## H/Si(111) at a coverage of one H on every top-layer Si atom, etch step (*Si)GeH2Cl + HCl(g) → *SiH + GeH2Cl2(g) (HCl breaking the last Ge-Si back bond), 1.15 nm² cell
transition-state theory on RPBE//r2SCAN+rVV10 results
remark: r2SCAN+rVV10 missed its lab check on barriers
log base 10 of the number of barrier crossings per second per open site from the gas at 25 °C and 1 Torr: -30.7
log base 10 of the number of barrier crossings per second per open site from the gas at 250 °C and 1 Torr: -16.4
log base 10 of the number of barrier crossings per second per open site from the gas at 600 °C and 1 Torr: -8.7